Relaxed structures from a DFT study of these cases:
- the reaction Al(NH2)* + F* + NH3(g) → Al(NH2)2* + HF(g) at a top Al atom (originally bonded to 6 F) on α-AlF3(01-12) at its sixfold site
- the reaction Al(NH2)2* + F* → Al vacancy + AlF(NH2)2(g) at a top Al atom (originally bonded to 6 F) on α-AlF3(01-12) at its sixfold site
- the reaction Al* + 3 F* → Al vacancy + AlF3(g) at a top Al atom (originally bonded to 6 F) on α-AlF3(01-12) at its sixfold site
- the reaction Al* + 3 F* + 2 NH3(g) → Al vacancy + AlF(NH2)2(g) + 2 HF(g) at a top Al atom (originally bonded to 6 F) on α-AlF3(01-12) at its sixfold site
- the vacancy left by removing a top Al atom (originally bonded to 6 F) and 3 F on α-AlF3(01-12) at its sixfold site
- the etch reaction AlF3(s) + 2 NH3(g) → AlF(NH2)2(g) + 2 HF(g) of bulk AlF3 (R-3c)
- a top Al atom (originally bonded to 6 F) carrying 1 NH2 (the surface has 1 F fewer) on α-AlF3(01-12) at its sixfold site
- a top Al atom (originally bonded to 6 F) carrying 2 NH2 (the surface has 2 F fewer) on α-AlF3(01-12) at its sixfold site

They can include metastable forms and reference structures, such as a clean host or a free molecule. Learned potentials proposed many of the starting structures, and made any amorphous part.

A slab (Al48F142H4N2), relaxed in r2SCAN+rVV10 with the first 56 atoms held:
196
Lattice="13.872 0 0 0.5614 13.8607 0 0 0 30" pbc="T T F"
F 6.68 0.451 6
F 13.616 0.451 6.001
F 3.353 3.916 6
F 10.285 3.914 6.001
F 6.958 7.379 6.001
F 13.898 7.383 6
F 3.633 10.847 6
F 10.57 10.849 6
F 1.965 0.369 7.363
F 8.901 0.369 7.363
F 3.991 1.794 7.396
F 10.927 1.794 7.397
F 5.574 3.834 7.363
F 12.509 3.834 7.362
F 0.663 5.26 7.395
F 7.6 5.259 7.396
F 2.246 7.3 7.363
F 9.181 7.299 7.362
F 4.272 8.725 7.396
F 11.207 8.725 7.395
F 5.854 10.765 7.363
F 12.791 10.765 7.363
F 0.944 12.19 7.396
F 7.88 12.19 7.396
Al 0.153 0.141 7.579
Al 7.089 0.141 7.579
Al 3.762 3.606 7.579
Al 10.697 3.606 7.58
Al 0.434 7.072 7.579
Al 7.37 7.071 7.579
Al 4.042 10.536 7.579
Al 10.978 10.537 7.579
Al 3.605 0.18 7.966
Al 10.541 0.18 7.967
Al 0.277 3.646 7.966
Al 7.214 3.645 7.967
Al 3.886 7.111 7.966
Al 10.822 7.111 7.965
Al 0.559 10.576 7.966
Al 7.494 10.576 7.966
F 6.93 1.913 8.076
F 13.866 1.913 8.076
F 2.002 3.298 8.083
F 8.938 3.297 8.086
F 3.603 5.378 8.076
F 10.539 5.378 8.075
F 5.611 6.763 8.085
F 12.546 6.763 8.082
F 7.211 8.843 8.075
F 14.147 8.843 8.077
F 2.283 10.227 8.084
F 9.219 10.228 8.083
F 3.883 12.308 8.076
F 10.819 12.308 8.077
F 5.891 13.693 8.084
F 12.827 13.693 8.084
F 4.147 3.34 9.421
F 11.076 3.336 9.428
F 0.812 6.802 9.417
F 7.746 6.801 9.423
F 4.418 10.271 9.419
F 11.348 10.272 9.43
F 1.09 13.741 9.434
F 8.034 13.733 9.423
F 3.296 0.603 9.618
F 10.251 0.582 9.634
F 6.906 4.068 9.616
F 13.835 4.071 9.611
F 3.574 7.536 9.615
F 10.511 7.53 9.617
F 7.175 11.007 9.608
F 14.109 11.01 9.607
F 0.949 8.945 10.848
F 5.463 0.598 10.883
F 12.397 0.589 10.911
F 0.672 2.017 10.891
F 7.611 2.012 10.879
F 2.139 4.071 10.857
F 9.072 4.052 10.884
F 4.279 5.486 10.883
F 11.211 5.475 10.893
F 5.736 7.529 10.887
F 12.67 7.53 10.878
F 7.875 8.942 10.866
F 2.41 11 10.861
F 9.339 10.985 10.89
F 4.554 12.415 10.888
F 11.5 12.404 10.906
Al 7.219 0.273 11.139
Al 3.886 3.745 11.136
Al 10.825 3.729 11.148
Al 0.551 7.212 11.131
Al 7.489 7.204 11.139
Al 4.153 10.676 11.135
Al 0.276 0.276 11.16
Al 11.096 10.669 11.154
Al 0.424 3.753 11.338
Al 0.694 10.672 11.326
Al 7.618 10.672 11.332
Al 3.749 0.285 11.356
Al 10.696 0.262 11.409
Al 7.358 3.74 11.35
Al 4.02 7.215 11.351
Al 10.96 7.205 11.356
F 3.498 2.048 11.614
F 10.444 2.028 11.641
F 5.603 3.42 11.607
F 12.545 3.42 11.609
F 7.107 5.505 11.613
F 14.035 5.518 11.599
F 2.267 6.891 11.61
F 9.207 6.886 11.612
F 3.764 8.979 11.611
F 10.71 8.969 11.627
F 12.819 10.336 11.6
F 5.863 10.351 11.592
F 7.382 12.437 11.606
F 14.325 12.429 11.613
F 2.557 13.823 11.625
F 9.496 13.81 11.633
F 6.917 0.74 12.874
F 13.833 0.737 12.898
F 3.59 4.209 12.874
F 10.516 4.185 12.883
F 7.194 7.664 12.879
F 14.118 7.692 12.867
F 3.86 11.14 12.883
F 10.788 11.144 12.887
F 0.851 3.523 13.039
F 1.127 10.353 13.026
F 7.934 10.373 13.045
F 4.143 0.015 13.078
F 7.744 3.467 13.068
F 11.347 6.931 13.079
F 4.4 6.952 13.072
F 11.656 13.828 13.148
F 12.952 11.057 14.265
F 1.24 12.524 14.276
F 4.274 2.149 14.427
F 5.74 4.098 14.429
F 12.679 4.128 14.365
F 0.964 5.644 14.377
F 7.881 5.595 14.416
F 2.396 7.6 14.444
F 9.337 7.551 14.45
F 11.547 9.046 14.44
F 4.525 9.084 14.414
F 8.153 12.506 14.362
Al 7.334 0.394 14.515
F 2.146 0.628 14.46
F 9.075 0.567 14.478
F 11.251 2.123 14.479
Al 3.999 3.891 14.525
Al 10.944 3.854 14.528
Al 7.593 7.328 14.529
Al 0.655 7.375 14.517
Al 4.242 10.818 14.538
Al 11.201 10.773 14.537
F 5.992 11.022 14.513
Al 0.402 0.432 14.551
Al 0.818 10.818 14.808
Al 3.906 0.402 14.926
Al 7.51 3.844 14.913
Al 0.574 3.914 14.872
Al 4.164 7.335 14.916
Al 11.111 7.307 14.927
F 9.519 10.322 14.917
Al 7.769 10.75 14.878
F 0.306 2.149 15.033
F 5.706 0.073 15.096
Al 10.862 0.341 15.073
F 7.201 2.045 15.115
F 9.306 3.542 15.083
F 2.375 3.596 15.101
F 3.866 5.541 15.125
F 10.81 5.506 15.142
F 5.958 7.003 15.084
F 12.92 7.01 15.109
F 0.507 9.029 15.114
F 7.417 8.966 15.146
F 2.606 10.511 15.114
F 4.132 12.463 15.141
N 12.777 0.11 15.611
N 11.049 12.304 15.617
H 13.458 13.055 16.049
H 10.127 12.314 16.053
H 12.767 0.766 16.392
F 14.286 11.311 16.372
H 11.668 12.219 16.423
F 3.646 0.809 16.517
F 0.255 4.325 16.455
F 7.223 4.258 16.497
F 10.831 7.73 16.51
F 3.895 7.759 16.502
F 7.676 11.231 16.475
F 10.411 0.982 16.576

A slab (Al48F142H4N2), relaxed in r2SCAN+rVV10 with the first 56 atoms held:
196
Lattice="13.872 0 0 0.5614 13.8607 0 0 0 30" pbc="T T F"
F 6.68 0.451 6
F 13.616 0.451 6.001
F 3.353 3.916 6
F 10.285 3.914 6.001
F 6.958 7.379 6.001
F 13.898 7.383 6
F 3.633 10.847 6
F 10.57 10.849 6
F 1.965 0.369 7.363
F 8.901 0.369 7.363
F 3.991 1.794 7.396
F 10.927 1.794 7.397
F 5.574 3.834 7.363
F 12.509 3.834 7.362
F 0.663 5.26 7.395
F 7.6 5.259 7.396
F 2.246 7.3 7.363
F 9.181 7.299 7.362
F 4.272 8.725 7.396
F 11.207 8.725 7.395
F 5.854 10.765 7.363
F 12.791 10.765 7.363
F 0.944 12.19 7.396
F 7.88 12.19 7.396
Al 0.153 0.141 7.579
Al 7.089 0.141 7.579
Al 3.762 3.606 7.579
Al 10.697 3.606 7.58
Al 0.434 7.072 7.579
Al 7.37 7.071 7.579
Al 4.042 10.536 7.579
Al 10.978 10.537 7.579
Al 3.605 0.18 7.966
Al 10.541 0.18 7.967
Al 0.277 3.646 7.966
Al 7.214 3.645 7.967
Al 3.886 7.111 7.966
Al 10.822 7.111 7.965
Al 0.559 10.576 7.966
Al 7.494 10.576 7.966
F 6.93 1.913 8.076
F 13.866 1.913 8.076
F 2.002 3.298 8.083
F 8.938 3.297 8.086
F 3.603 5.378 8.076
F 10.539 5.378 8.075
F 5.611 6.763 8.085
F 12.546 6.763 8.082
F 7.211 8.843 8.075
F 14.147 8.843 8.077
F 2.283 10.227 8.084
F 9.219 10.228 8.083
F 3.883 12.308 8.076
F 10.819 12.308 8.077
F 5.891 13.693 8.084
F 12.827 13.693 8.084
F 4.138 3.346 9.426
F 11.077 3.339 9.424
F 0.811 6.803 9.422
F 7.746 6.803 9.419
F 11.371 10.248 9.403
F 4.417 10.276 9.428
F 1.099 13.743 9.437
F 8 13.758 9.449
F 3.31 0.595 9.627
F 10.256 0.612 9.611
F 6.901 4.057 9.618
F 13.832 4.069 9.614
F 3.569 7.536 9.617
F 10.505 7.52 9.616
F 7.165 10.996 9.608
F 14.118 11.005 9.613
F 9.349 10.975 10.829
F 5.458 0.603 10.942
F 12.413 0.599 10.876
F 0.671 2.02 10.909
F 7.61 2.013 10.939
F 2.126 4.074 10.866
F 9.067 4.056 10.88
F 4.268 5.491 10.898
F 11.198 5.465 10.904
F 5.73 7.538 10.877
F 12.666 7.518 10.879
F 0.945 8.948 10.867
F 7.883 8.942 10.859
F 2.412 10.997 10.887
F 4.561 12.418 10.912
F 11.53 12.394 10.852
Al 3.876 3.747 11.143
Al 10.812 3.721 11.142
Al 0.55 7.212 11.134
Al 7.482 7.211 11.133
Al 4.167 10.68 11.147
Al 11.099 10.663 11.102
Al 0.28 0.278 11.169
Al 7.217 0.269 11.213
Al 10.7 0.259 11.345
Al 0.415 3.753 11.344
Al 10.952 7.197 11.349
Al 0.696 10.676 11.342
Al 7.635 10.671 11.33
Al 3.75 0.288 11.384
Al 7.347 3.746 11.354
Al 4.019 7.221 11.355
F 9.519 13.741 11.538
F 10.453 2.021 11.614
F 3.483 2.053 11.623
F 5.589 3.434 11.618
F 12.534 3.425 11.613
F 7.092 5.52 11.596
F 14.035 5.518 11.611
F 2.264 6.897 11.619
F 9.197 6.889 11.616
F 3.767 8.982 11.621
F 10.713 8.963 11.601
F 5.88 10.338 11.612
F 12.814 10.339 11.604
F 7.38 12.412 11.611
F 14.321 12.433 11.622
F 2.555 13.822 11.635
F 10.764 11.131 12.819
F 6.934 0.668 12.943
F 13.841 0.738 12.924
F 10.488 4.141 12.901
F 3.544 4.211 12.882
F 7.175 7.696 12.871
F 14.109 7.695 12.872
F 3.861 11.148 12.891
F 8.047 10.37 13.04
F 4.089 0.033 13.128
F 0.816 3.512 13.061
F 7.742 3.555 13.069
F 11.332 6.895 13.069
F 4.411 6.966 13.081
F 1.086 10.371 13.061
F 11.77 13.849 13.055
F 9.172 0.912 13.789
F 12.625 4.1 14.342
F 11.504 9.035 14.295
F 1.107 12.528 14.329
F 8.315 12.524 14.299
F 5.688 4.137 14.395
F 0.929 5.639 14.408
F 7.837 5.663 14.42
F 2.394 7.594 14.412
F 9.331 7.576 14.436
Al 11.184 10.749 14.44
F 6.043 11.044 14.394
F 12.918 10.999 14.391
F 4.228 2.163 14.467
Al 3.952 3.898 14.533
Al 0.655 7.375 14.517
Al 7.577 7.399 14.524
F 4.535 9.106 14.45
Al 4.289 10.843 14.535
Al 0.3 0.413 14.609
Al 10.889 3.92 14.56
Al 7.589 0.44 14.651
F 2.076 0.556 14.656
Al 10.597 0.37 14.821
F 11.117 2.181 14.815
Al 0.525 3.899 14.879
Al 7.444 3.918 14.893
Al 4.154 7.348 14.921
Al 11.103 7.342 14.895
Al 0.831 10.806 14.872
Al 7.815 10.847 14.852
Al 3.997 0.395 14.98
F 11.009 12.395 15.02
F 5.823 0.111 15.1
F 0.219 2.127 15.083
F 7.224 2.149 15.06
F 2.321 3.606 15.125
F 9.253 3.674 15.141
F 3.839 5.552 15.134
F 12.906 7.045 15.093
F 5.952 7.074 15.114
F 7.462 9.039 15.133
F 9.596 10.399 15.068
F 2.63 10.562 15.101
F 10.816 5.559 15.179
F 0.54 9.016 15.153
F 4.224 12.456 15.2
N 12.488 0.134 15.573
H 13.111 13.074 16.014
N 9.029 0.377 16.086
H 12.537 0.787 16.356
F 0.461 11.293 16.438
F 7.594 11.316 16.438
F 7.141 4.32 16.485
F 14.021 4.309 16.453
F 3.844 7.752 16.505
F 10.857 7.847 16.463
F 3.773 0.8 16.578
H 8.922 1.199 16.678
H 9.54 13.447 16.723

A slab (Al48F142H4N2), relaxed in r2SCAN+rVV10 with the first 56 atoms held:
196
Lattice="13.872 0 0 0.5614 13.8607 0 0 0 30" pbc="T T F"
F 6.68 0.451 6
F 13.616 0.451 6.001
F 3.353 3.916 6
F 10.285 3.914 6.001
F 6.958 7.379 6.001
F 13.898 7.383 6
F 3.633 10.847 6
F 10.57 10.849 6
F 1.965 0.369 7.363
F 8.901 0.369 7.363
F 3.991 1.794 7.396
F 10.927 1.794 7.397
F 5.574 3.834 7.363
F 12.509 3.834 7.362
F 0.663 5.26 7.395
F 7.6 5.259 7.396
F 2.246 7.3 7.363
F 9.181 7.299 7.362
F 4.272 8.725 7.396
F 11.207 8.725 7.395
F 5.854 10.765 7.363
F 12.791 10.765 7.363
F 0.944 12.19 7.396
F 7.88 12.19 7.396
Al 0.153 0.141 7.579
Al 7.089 0.141 7.579
Al 3.762 3.606 7.579
Al 10.697 3.606 7.58
Al 0.434 7.072 7.579
Al 7.37 7.071 7.579
Al 4.042 10.536 7.579
Al 10.978 10.537 7.579
Al 3.605 0.18 7.966
Al 10.541 0.18 7.967
Al 0.277 3.646 7.966
Al 7.214 3.645 7.967
Al 3.886 7.111 7.966
Al 10.822 7.111 7.965
Al 0.559 10.576 7.966
Al 7.494 10.576 7.966
F 6.93 1.913 8.076
F 13.866 1.913 8.076
F 2.002 3.298 8.083
F 8.938 3.297 8.086
F 3.603 5.378 8.076
F 10.539 5.378 8.075
F 5.611 6.763 8.085
F 12.546 6.763 8.082
F 7.211 8.843 8.075
F 14.147 8.843 8.077
F 2.283 10.227 8.084
F 9.219 10.228 8.083
F 3.883 12.308 8.076
F 10.819 12.308 8.077
F 5.891 13.693 8.084
F 12.827 13.693 8.084
F 4.143 3.346 9.424
F 11.079 3.337 9.433
F 0.805 6.807 9.421
F 7.745 6.797 9.416
F 4.41 10.274 9.42
F 11.351 10.259 9.425
F 1.109 13.738 9.421
F 8.017 13.761 9.474
F 3.324 0.603 9.625
F 10.228 0.622 9.606
F 6.915 4.043 9.623
F 13.83 4.076 9.61
F 3.563 7.534 9.614
F 10.511 7.522 9.621
F 7.171 11.002 9.607
F 14.098 11.013 9.605
F 12.413 0.602 10.833
F 7.868 8.934 10.844
F 11.518 12.399 10.845
F 0.677 2.027 10.885
F 9.08 4.041 10.893
F 2.132 4.081 10.856
F 4.269 5.492 10.892
F 11.203 5.47 10.933
F 5.723 7.531 10.878
F 12.66 7.529 10.883
F 0.931 8.954 10.858
F 2.395 11.003 10.861
F 9.341 10.98 10.871
F 4.551 12.417 10.893
F 5.48 0.605 10.976
F 7.622 2.003 10.957
Al 0.288 0.285 11.138
Al 3.883 3.748 11.141
Al 0.543 7.218 11.134
Al 7.478 7.203 11.131
Al 4.148 10.681 11.137
Al 11.085 10.671 11.143
Al 10.824 3.722 11.155
Al 7.235 0.263 11.255
Al 10.709 0.259 11.302
Al 0.425 3.762 11.335
Al 0.682 10.684 11.325
Al 7.615 10.662 11.331
Al 3.759 0.288 11.374
Al 7.355 3.736 11.365
Al 4.011 7.221 11.353
Al 10.949 7.21 11.363
F 10.476 2.005 11.645
F 3.484 2.054 11.615
F 5.595 3.429 11.616
F 12.547 3.418 11.611
F 7.1 5.506 11.59
F 14.027 5.523 11.604
F 2.254 6.899 11.613
F 9.199 6.89 11.613
F 3.75 8.983 11.606
F 10.705 8.977 11.633
F 5.856 10.343 11.592
F 12.804 10.354 11.608
F 7.388 12.41 11.621
F 14.313 12.447 11.604
F 2.552 13.828 11.618
F 9.553 13.773 11.62
F 13.819 0.757 12.883
F 10.514 4.111 12.917
F 3.559 4.214 12.875
F 7.173 7.653 12.865
F 14.103 7.7 12.873
F 3.816 11.137 12.877
F 10.774 11.186 12.881
F 7.041 0.654 13.002
F 0.833 3.53 13.046
F 7.975 10.312 13.022
F 1.072 10.38 13.038
F 11.825 13.802 13.018
F 4.106 0.011 13.091
F 7.76 3.533 13.073
F 11.336 6.947 13.089
F 4.377 6.971 13.079
F 9.257 0.677 14.285
F 12.897 11.109 14.328
F 8.207 12.444 14.279
F 1.196 12.546 14.275
F 4.252 2.167 14.438
F 5.711 4.142 14.401
F 12.644 4.074 14.363
F 7.872 5.618 14.431
F 0.914 5.654 14.403
F 9.323 7.571 14.442
F 11.519 9.089 14.424
F 5.973 11.036 14.377
Al 0.413 0.443 14.53
F 2.14 0.624 14.46
Al 3.98 3.9 14.525
Al 7.569 7.343 14.522
Al 0.631 7.395 14.526
F 2.367 7.61 14.456
F 4.497 9.096 14.453
Al 4.233 10.835 14.529
Al 11.137 10.813 14.544
Al 10.913 3.885 14.579
Al 10.917 0.262 14.735
Al 7.44 0.339 14.794
F 11.205 2.107 14.801
Al 0.797 10.835 14.823
Al 7.736 10.78 14.842
Al 3.937 0.403 14.941
Al 0.558 3.916 14.875
Al 7.466 3.859 14.912
Al 4.145 7.342 14.931
Al 11.086 7.353 14.923
F 0.294 2.139 15.042
F 7.197 2.108 15.044
F 9.506 10.339 14.989
F 5.681 0.065 15.072
F 2.346 3.614 15.109
F 9.29 3.59 15.14
F 3.83 5.55 15.124
F 5.934 7.012 15.085
F 12.894 7.051 15.119
F 7.391 8.976 15.104
F 0.478 9.056 15.125
F 2.578 10.535 15.101
F 10.818 5.539 15.156
F 4.123 12.458 15.165
N 12.704 0.133 15.558
N 10.962 12.445 15.559
H 10 12.558 15.908
H 13.396 13.085 16.014
F 8.058 0.03 16.338
H 12.725 0.818 16.312
F 7.502 11.163 16.441
F 14.275 11.369 16.38
H 11.511 12.324 16.41
F 3.596 0.825 16.516
F 0.188 4.292 16.457
F 7.174 4.298 16.492
F 3.856 7.741 16.519
F 10.813 7.777 16.508

A slab (Al48F142H4N2), relaxed in r2SCAN+rVV10 with the first 56 atoms held:
196
Lattice="13.872 0 0 0.5614 13.8607 0 0 0 30" pbc="T T F"
F 6.68 0.451 6
F 13.616 0.451 6.001
F 3.353 3.916 6
F 10.285 3.914 6.001
F 6.958 7.379 6.001
F 13.898 7.383 6
F 3.633 10.847 6
F 10.57 10.849 6
F 1.965 0.369 7.363
F 8.901 0.369 7.363
F 3.991 1.794 7.396
F 10.927 1.794 7.397
F 5.574 3.834 7.363
F 12.509 3.834 7.362
F 0.663 5.26 7.395
F 7.6 5.259 7.396
F 2.246 7.3 7.363
F 9.181 7.299 7.362
F 4.272 8.725 7.396
F 11.207 8.725 7.395
F 5.854 10.765 7.363
F 12.791 10.765 7.363
F 0.944 12.19 7.396
F 7.88 12.19 7.396
Al 0.153 0.141 7.579
Al 7.089 0.141 7.579
Al 3.762 3.606 7.579
Al 10.697 3.606 7.58
Al 0.434 7.072 7.579
Al 7.37 7.071 7.579
Al 4.042 10.536 7.579
Al 10.978 10.537 7.579
Al 3.605 0.18 7.966
Al 10.541 0.18 7.967
Al 0.277 3.646 7.966
Al 7.214 3.645 7.967
Al 3.886 7.111 7.966
Al 10.822 7.111 7.965
Al 0.559 10.576 7.966
Al 7.494 10.576 7.966
F 6.93 1.913 8.076
F 13.866 1.913 8.076
F 2.002 3.298 8.083
F 8.938 3.297 8.086
F 3.603 5.378 8.076
F 10.539 5.378 8.075
F 5.611 6.763 8.085
F 12.546 6.763 8.082
F 7.211 8.843 8.075
F 14.147 8.843 8.077
F 2.283 10.227 8.084
F 9.219 10.228 8.083
F 3.883 12.308 8.076
F 10.819 12.308 8.077
F 5.891 13.693 8.084
F 12.827 13.693 8.084
F 4.14 3.343 9.421
F 11.069 3.357 9.435
F 0.809 6.798 9.421
F 7.751 6.809 9.421
F 4.425 10.269 9.423
F 11.365 10.266 9.42
F 1.084 13.736 9.436
F 8.013 13.756 9.438
F 3.286 0.6 9.617
F 10.25 0.592 9.616
F 6.906 4.068 9.616
F 13.827 4.065 9.612
F 3.57 7.538 9.615
F 10.515 7.511 9.625
F 7.179 11.002 9.607
F 14.12 10.996 9.616
F 2.123 4.064 10.847
F 5.445 0.609 10.868
F 12.398 0.586 10.924
F 0.666 2.005 10.9
F 7.605 2.023 10.926
F 9.067 4.075 10.904
F 4.27 5.489 10.884
F 5.735 7.546 10.874
F 12.667 7.514 10.887
F 0.948 8.934 10.864
F 7.895 8.952 10.853
F 2.419 10.987 10.876
F 9.362 10.996 10.866
F 4.566 12.414 10.886
F 11.524 12.409 10.904
F 11.197 5.467 10.967
Al 3.871 3.746 11.136
Al 0.552 7.2 11.137
Al 7.485 7.223 11.136
Al 4.173 10.676 11.139
Al 11.11 10.67 11.132
Al 0.279 0.262 11.165
Al 7.192 0.281 11.184
Al 10.811 3.723 11.167
Al 0.416 3.739 11.337
Al 7.342 3.759 11.35
Al 0.709 10.66 11.346
Al 7.641 10.68 11.328
Al 3.749 0.286 11.361
Al 10.674 0.271 11.359
Al 4.025 7.217 11.351
Al 10.954 7.209 11.369
F 10.425 2.023 11.586
F 3.484 2.051 11.615
F 5.584 3.437 11.608
F 12.538 3.406 11.605
F 7.087 5.534 11.597
F 14.038 5.504 11.61
F 2.27 6.888 11.616
F 9.199 6.902 11.627
F 3.774 8.978 11.619
F 10.715 8.976 11.621
F 5.89 10.339 11.608
F 12.823 10.334 11.61
F 7.366 12.424 11.595
F 14.327 12.417 11.62
F 2.56 13.808 11.62
F 9.489 13.763 11.568
F 6.818 0.699 12.899
F 13.868 0.697 12.916
F 3.526 4.216 12.87
F 7.184 7.724 12.874
F 14.11 7.671 12.873
F 3.877 11.153 12.874
F 10.819 11.154 12.871
F 0.841 3.49 13.046
F 10.509 4.037 12.955
F 8.066 10.375 13.034
F 4.125 0.032 13.089
F 11.075 0.096 13.13
F 7.719 3.561 13.06
F 4.429 6.944 13.071
F 11.34 6.944 13.095
F 1.105 10.343 13.055
F 9.007 1.09 13.782
F 8.28 12.569 14.186
F 12.64 4.01 14.297
F 5.674 4.202 14.338
F 1.329 12.473 14.303
F 0.917 5.616 14.425
F 7.835 5.689 14.405
F 2.405 7.572 14.385
F 4.594 9.093 14.383
F 11.515 9.084 14.419
F 12.99 11.043 14.423
F 6.061 11.063 14.395
F 2.167 0.609 14.538
F 4.263 2.183 14.46
Al 3.951 3.915 14.52
Al 0.664 7.36 14.518
Al 7.592 7.428 14.529
F 9.347 7.588 14.453
Al 4.312 10.828 14.514
Al 11.263 10.824 14.502
Al 0.435 0.341 14.566
Al 7.418 0.478 14.597
Al 10.899 3.842 14.641
Al 10.283 0.427 14.814
Al 7.841 10.891 14.821
Al 3.967 0.402 14.949
Al 0.528 3.856 14.861
Al 7.407 3.949 14.869
Al 11.114 7.333 14.927
Al 4.168 7.359 14.901
Al 0.901 10.793 14.89
F 7.084 2.182 15.047
F 5.749 0.076 15.096
F 0.273 2.062 15.061
F 2.329 3.601 15.123
F 9.192 3.669 15.114
F 3.838 5.564 15.144
F 12.913 7.043 15.109
F 5.971 7.104 15.125
F 0.556 8.999 15.139
F 7.512 9.082 15.138
F 2.693 10.463 15.088
F 9.64 10.539 15.084
F 11.13 12.518 15.09
F 10.847 5.519 15.17
F 4.194 12.45 15.162
N 11.133 2.075 15.417
F 13.405 13.856 15.351
H 12.121 1.878 15.568
N 8.74 0.269 16.039
H 10.762 2.18 16.364
F 13.984 4.231 16.435
F 7.639 11.426 16.393
F 3.726 0.807 16.546
F 7.089 4.343 16.462
F 3.846 7.804 16.472
F 10.834 7.757 16.512
F 0.624 11.231 16.471
H 9.195 13.259 16.556
H 8.618 1.008 16.726
